According to r2SCAN meta-GGA, MgLuCu2 (space group P4/mmm, #123) has an electronic density of states near the Fermi level (within about 0.2 eV) of 0.458 states/eV per atom, an average Fermi velocity of 6.739 10⁵ m/s and an E − E(Fm-3m) of 40.17 meV atom⁻¹.